ZnEt2 adsorbed on Ru(0001), with a full layer of H in fcc hollows, coverage 0.63 × 10¹⁴ cm⁻², molecular state; vdW-DF2 (remark: not checked against measurements); adsorption energy (negative if bound): -0.48 eV
amorphous InGaZnO₄ with a low mass density of 5.53 g cm⁻³, Ga atom (bonded to 4 O; to 5 O without the defect; 2.46 Å from the defect) at an O vacancy holding one H (charge +1; as H on metal; the missing O was bonded to 3 Ga and 1 Zn; nearest metals Ga at 2.1 Å, Zn at 2.2 Å, Ga at 2.4 Å, Ga at 2.5 Å and Ga at 3.1 Å); LAK on r²SCAN geometries (remark: such values missed their lab check; a learned potential made the glass; the structure isn't a minimum in HSE06); quadrupole interaction constant C_Q of the ⁷¹Ga nucleus: 12.3 MHz
Ni(CH3N(CH3)CH2CHN(CH3)CH3)Cl2 adsorbed on Al/Ni-terminated NiAl(110); optB88-vdW//rev-vdW-DF2 (remark: the same calculation in rev-vdW-DF2 missed its lab check; some starts fell apart, so it may be short-lived); formation energy referenced to solid Ni and gas-phase CH₄, NH₃, HCl and H₂: 2.94 eV
monoclinic Ga₂O₃, carbon on the oxygen site next to beryllium on the gallium site (C_{O}–Be_{Ga}), charge +3, at a 6-fold site of Ga and a 4-fold site of O, C1 but nearly Cs symmetry, local vibrational mode: the 3rd highest of 3, mainly a stretch of O-Be; DFT-r2SCAN (remark: its lab check passed, but had no case like this); Δω_harm (¹⁶O → ¹⁸O at an O site 1.56 Å from the defect Be): -13.2 cm⁻¹